Simulation summary

Crystal & Space group & System & Method & Remark & Result & lab value \\
\hline
Ag9Ga2Sn16 & I4mm, #107 & middle pair & r²SCAN & - & DOS within ~0.4 eV of E_F 0.379 states/eV per atom & - \\
Sc3RuAg2 & - & film with its surfaces parallel to the (110) planes, about 9 Å thick (on the ordered crystal's own axes) & HSE12 & - & DOS within ~0.2 eV of E_F 0.547 states/eV per atom & - \\
LuPb2(101) slab & I4/mmm, #139 & 14.5 Å film & HSE06 & doubtful: it includes the strain energy of another functional's geometry & specific surface energy 0.58 J m⁻² & - \\
MgPtSn & F-43m & - & r²SCAN & - & unit-cell edge length a 6.297 Å & - \\
iridium monoboride (IrB) & P63/mmc, #194 & Al atom occupying a B lattice site (AlB), 1 in 16 & vdW-DF2 & - & DOS within ~0.4 eV of E_F 0.165 states/eV per atom & - \\
CdB2GeO6 & R-3 & In substituting for B, 1 in 8 & r²SCAN & - & calculated maximum gap around the Fermi energy 3.365 eV; calculated highest occupied to lowest unoccupied eigenvalue gap 3.365 eV & - \\
TaSSe & R3m, #160 & - & rev-vdW-DF2 & - & mean atomic volume 20.7 A^3/atom & - \\
zinc-blende ZnSe & - & C atom occupying a Zn lattice site (CZn), 1 in 16 & r²SCAN & - & unit-cell edge length a 5.641 Å; avg. dopant–NN distance (4 neighbors) 2.309 Å; lattice volume change on a per-atom basis -1.262 % & - \\
MgZrZn2(110) slab & P4/mmm, #123 & 4.4 Å film & HSE06 & doubtful: it includes the strain energy of another functional's geometry & specific surface energy 1.19 J m⁻² & - \\
Hf2PdH2(101) slab & I4/mmm, #139 & 9.2 Å film & HSE06 & doubtful: it includes the strain energy of another functional's geometry & specific surface energy 1.93 J m⁻² & - \\
PdAu3Sn6(001) slab & P21/c, #14 & 4.8 Å film & PBEsol & - & nearest-neighbor distance averaged over all atoms 2.745 Å; geometric slab thickness excluding atomic radii 3.261 Å; minimum distance between any two atoms 2.717 Å & - \\
Sc3CuAl2(101) slab & P4/mmm, #123 & 12.3 Å film & SevenNet-0 (machine-learned potential) & - & specific surface energy 1.46 J m⁻² & - \\
Ag3Cu7 & R-3m, #166 & Mg atom occupying an Ag lattice site (MgAg) (next to 9 Ag and 3 Cu), 16.7% Mg & PBEsol & - & DOS within ~0.4 eV of E_F 0.295 states/eV per atom & - \\
zinc(II) oxide (ZnO) & I4/m, #87 & - & LDA & doubtful: it includes the strain energy of another functional's geometry & E_f -1.59 eV atom⁻¹ & ZnO (zincite, P63mc): formation enthalpy = -1.805 eV/atom (298 K) \\
CuZnCr4S8 & I-4m2, #119 & neutral S-on-Cr antisite defect (SCr), 28-atom cell & BLYP & - & DOS within ~0.4 eV of E_F 0.221 states/eV per atom; spin polarisation near the Fermi level 77.71 %; cell spin magnetic moment 19.98 Bohr magnetons; largest on-site spin moment 2.929 Bohr magnetons & - \\
Sc2CoSiGe(001) slab & C2/m, #12 & 8.3 Å film & r²SCAN & - & nearest-neighbor distance averaged over all atoms 2.494 Å; geometric slab thickness excluding atomic radii 6.420 Å; minimum distance between any two atoms 2.242 Å & - \\
CdHgZnSe3 & Cm & (010) surface, 6.3 Å film & LDA & - & valence band maximum below the vacuum level 5.62 eV & - \\
BeHg4S5 & I-4, #82 & - & HSE06 & - & calculated bandgap energy 1.21 eV & - \\
Ba2SrCa & P4mm, #99 & neutral Ba self-interstitial (Ba_i), 32-atom cell & r²SCAN & - & largest host-atom relaxation distance 1.829 Å & - \\
Al3BNP3 & Cm & (010) surface, 3.5 Å film & HSE06 & - & calculated E_g^dir 3.149 eV & - \\
Al2NP & P3m1, #156 & neutral N-site vacancy (VN) (site 2 of 2), 32-atom cell, from the pure elements & PBEsol & doubtful & formation energy E_f 3.93 eV & - \\
Pt2Te3 & C2/m & Zn substituting for Pt (next to 6 Te), 1 in 12 & SevenNet-l3i5 (machine-learned potential) & - & energy of substitution 0.81 eV & - \\
ZrS2Br2 & - & Cl substituting for Br in a sheet, 3.57% Cl & WC & doubtful: the result may have an error that comes from the set-up or the analysis & valence band maximum below the vacuum level 6.08 eV & - \\
Hf3TiS2Se4Te2 & Cm, #8 & - & r2SCAN+D3(BJ) & - & DOS within ~0.4 eV of E_F 0.206 states/eV per atom; formation energy referenced to the Pm phases of Hf2SSe2Te and Ti2SSe2Te 17.01 meV atom⁻¹ & - \\